Simulation summary

Mg2Al2Se5 in P-3m1, atomically thin sheet, 1L nanosheet; HSE06+D3; energy of cleavage: 0.19 J/m2